At the r²SCAN level, a dilute Sn solute in L10 MnPd (P4/mmm) (remark: it replaces Mn; with a chemical potential of -0.74 eV for the replaced atom) shows an enthalpy of dissolution of the solute from its elemental form of 0.08 eV. At the r2SCAN with HSE06 band edges level, Se vacancy in BaPdSc2Se4 (Cmcm) (site 4c at 0 0.45 0.25, in the growth that favours it most) shows a ΔEf(q = +1) with the Fermi energy at the VBM of 0.97 eV and a ΔEf(q = 0) with the Fermi energy at the VBM of 0.78 eV. According to r²SCAN, α-boron (10-11) (R-3m) (terminated by B over B and 2 B) has a vertical relaxation of surface boron (negative towards the centre of the slab) of -0.16 Å. At the r2SCAN with HSE06 band edges level, N on O's site in KNd(SO4)2·H2O (P21/c) (site 4e at 0.3 0.54 0.53) shows a 0–0 transition energy for electron capture starting from charge state 0 of 4.01 eV, a Franck–Condon relaxation energy on electron trapping by the 0 charge state of 1.59 eV, an average phonon energy for electron capture in charge state 0 of 67 meV, a S (Huang–Rhys, lower bound) for e⁻ capture at q = 0 of 23.8, a classical ΔEb for nonradiative electron capture at charge 0 of 0.92 eV and an Eem (radiative e⁻ capture, initial charge 0) of 2.42 eV. At the r2SCAN with HSE06 band edges level, a missing Cd atom in CdPdF6 (R-3) (optimal growth conditions for forming the defect) (remark: further charges may be stable) shows a formation energy with the Fermi level at midgap of 2.55 eV. According to HSE, a (011)-oriented surface of lithium sodium carbonate (NaLiCO3) (P1) (terminated by Na over Na and O, from the bulk band edges) has an ionization energy of 5.87 eV. According to r2SCAN with HSE06 band edges, interstitial W in Sr3WN4 (Pmn21) (remark: further charges may be stable) has a transition level (4+/2+) above Ev of 0.84 eV, a transition level (4+/2+) below Ec of 2.29 eV, a double donor level (2+/+) above Ev of 1.85 eV, a double donor level (2+/+) below Ec of 1.28 eV, a donor level (+/0) above Ev of 2.38 eV and a donor level (+/0) below Ec of 0.75 eV. At the r²SCAN level, an Al–Sc defect pair (Al_Si–Sc_Si) in 4H-silicon carbide (P63mc) shows an E_bind (energy released on pairing) for (Al_Si–Sc_Si)[-] from Al_Si[-] + Sc_Si[0] of 0.15 eV and an E_bind (energy released on pairing) for (Al_Si–Sc_Si)[2-] from Al_Si[-] + Sc_Si[-] of -0.45 eV.